rev-vdW-DF2 gives the cleavage of adsorbed SiH2Cl2 to adsorbed SiH2Cl plus adsorbed Cl on Ni/Si-terminated NiSi(111) precovered to 1.9 dmap per nm² (1.54 nm² cell, dmap: 1-dimethylamino-2-propoxide) (remark: this method missed its lab check on clean surfaces' barriers; the layer has a lower arrangement that the search missed; the barrier may be too high, as the path starts above the reactants' lowest state; only an estimate, as no saddle converged) a reverse activation barrier from the separately adsorbed products of 1.88 eV and an energy of the transition state relative to the gas-phase reactant of 0.19 eV.
r2SCAN on r2SCAN+rVV10 geometries gives a C atom (bonded to 2 H and 2 C; one of 2 alike) of intact adsorbed tricarbonyl(1,3-cyclohexadiene)ruthenium on clean (0001) surface of cobalt (coverage 1.19 per nm²) (remark: the hole is probably overscreened in this small cell; a charge-transfer final state, so the main line may lie higher) a Bader charge of C (with the core hole, counting its charge) of -1.07 e and an adsorbate's gain of Bader electrons with the core hole (which overstates the charge transfer) of 0.79.
PBEsol on HSE06 geometries predicts that a Mg–Mg defect pair (Mg_Al–Mg_Al) in corundum (Al2O3) (charge -1, spin 1/2, about C1 symmetry, nucleus: O with 2 Al at 1.83 to 1.95 Å and 2 Mg at 2.02 to 2.29 Å, with the most spin) has an isotropic ¹⁷O hyperfine coupling a of -19.5 MHz, an axial ¹⁷O hyperfine coupling b (A∥ = a + 2b) of -75.7 MHz, a quadrupole coupling eQVzz/h of ¹⁷O of -7.99 MHz and a net spin on the atom (in its Voronoi cell) of 0.495 electrons.
r2SCAN with a full core hole predicts that an O atom (neighbours Ga at 1.81 Å (which has 4 O), In at 2.11 Å (5 O), In at 2.18 Å (5 O)) in amorphous In-Ga-Zn oxide (In:Ga:Zn = 2:3:1) (defect-free, quenched sample 7, 1 eV broadening, energy scale calibrated to ZnO's measured peak) (remark: such values missed their lab check; a learned potential made the glass) has an onset of the O K-edge absorption (where the cross-section reaches 0.25 Mb) of 532.02 eV, a centroid of the O K-edge absorption (over 528 to 548 eV) of 538.55 eV, a peak energy of the O K-edge absorption (1st of 3 peaks) of 533.5 eV, a peak energy of the O K-edge absorption (2nd of 3 peaks) of 537.4 eV and a peak energy of the O K-edge absorption (3rd of 3 peaks) of 543.6 eV.
r²SCAN gives an O atom (bonded to 1 In, 1 Ga and 2 Zn; 3.89 Å from the defect) at interstitial H (charge -1; as a hydroxyl; nearest metals Ga at 2.4 Å, Ga at 2.6 Å, Ga at 2.6 Å, Zn at 2.7 Å and Zn at 2.8 Å) in amorphous mixed oxide of indium, gallium and zinc in the atomic proportions 1:1:4 (remark: not checked against measurements; a learned potential made the glass; it may ionize in a larger cell; metals trap two of the electrons, and in HSE06 such forms are almost never as stable as charge +1; includes a lasting rearrangement of the glass; without the cell's charged background, about 0.2 eV higher per unit of positive charge; with the core hole its sign may differ) an initial-state O 1s binding-energy shift (relative to its element's mean in the defect-free film) of 0.29 eV and an initial-state O 1s binding-energy shift (relative to the same atom without the defect) of -0.14 eV.
r²SCAN predicts that Mn substituting for In (Mn_In) in cubic In2O3 (on the In site with 6 O neighbours at a mean 2.18 Å, net spin 3 μB at charge +1 and 4 μB at charge 0, in a metastable form at charge 0) (remark: one charge would lose its carrier to a band) has a mass-weighted displacement ΔQ between the charge states (+1/0) of 2.46 amu^½ Å and a largest displacement of an atom between the charge states (+1/0) of 0.28 Å.
r²SCAN predicts that a Ga atom (bonded to 5 O; to 4 O without the defect; 3.50 Å from the defect) at an O vacancy holding one H (charge +1; as H on metal; the missing O was bonded to 3 Ga; nearest metals Ga at 1.7 Å, Ga at 1.9 Å, Ga at 2.3 Å, Ga at 3.0 Å and Ga at 3.7 Å) in amorphous Ga2O3 (remark: not checked against measurements; a learned potential made the glass; without the cell's charged background, about 0.2 eV higher per unit of positive charge; with the core hole its sign may differ) has an initial-state Ga 1s binding-energy shift (relative to its element's mean in the defect-free film) of 0.34 eV and an initial-state Ga 1s binding-energy shift (relative to the same atom without the defect) of 0.13 eV.
HISS gives the oxygen vacancy with an added hydrogen atom near the interface of orthorhombic Hf0.5Zr0.5O2(100) deposited on amorphous SiO2 (5.9 Å into the orthorhombic Hf0.5Zr0.5O2 from interface 1) (remark: one site in one model; a metastable level in HSE06; the passivant doesn't stay bonded at the defect; a nearby site is lower; a lower state of another sort isn't counted; its depth differs with its charge; the same calculation in HSE06 missed its lab check) a transition level above valence band of orthorhombic Hf0.5Zr0.5O2 (+3/+2) of 4.20 eV.